Simulation summary

crystal; space group; case; functional; result
InGa3P4; P-4m2; neutral Ga-on-In antisite, 32-atom cell; HSE06; "mean radial shift ⟨Δr⟩ of the defect's first neighbours (negative if inward) -0.130 angstrom; largest displacement of a host atom 0.131 angstrom"
ZnVO3(010); Cmcm, orthorhombic; 20.3 Å thick film; LDA; net spin moment 0.2 Bohr magnetons per atom